Computed values

orthorhombic BeMg2SeTe2 in Imm2, no. 44, +2.4% biaxial strain in the (010) plane; GGA-PBEsol; cell volume per atom: 27.7 Å^3/atom
rhombohedral HfSiC2 in R3m, no. 160; GGA-PBEsol; cell volume per atom: 12.9 Å^3/atom
monoclinic LiLa2TaO6 in P21/c, no. 14, at 3 GPa; r2SCAN+D3(BJ)-ATM; cell volume per atom: 12.5 Å^3/atom
trigonal In5GaSb5As in P3m1, no. 156, -0.75% biaxial strain in the (0001) plane; N12; cell volume per atom: 32.3 Å^3/atom